First-principles data

Crystal & Space group & Case & Method & Result \\
\hline
H2 Mg3 O12 Si4 & P-1 & at 300 kelvin & r2SCAN+rVV10 & four phonon percent of heat carrying phonons scattering 4; tunnelling percent of conductivity 3 \\
Br1 Co2 H3 O3 & C2/m & at 300 kelvin & r2SCAN+U & four phonon percent of heat carrying phonons scattering 10; tunnelling percent of conductivity 6 \\
triphylite (LiFePO4) & - & at 300 kelvin & r2SCAN+U & four phonon percent of heat carrying phonons scattering 9 \\
NdCu3Fe4O12 & Im-3 & at 300 K & r2SCAN+U & four phonon percent of heat carrying phonons scattering 3; tunnelling percent of conductivity 5 \\